Calculated properties

compound  symmetry  case  method  remark  volume difference from the pure host crystal per platinum atom [Å^3]
Ru  P63/mmc  ordered alloy with Pt on 1 of 16 Ru sites, neutral Ru15Pt cell of symmetry P-6m2  r²SCAN  good to about 1 Å³  1.5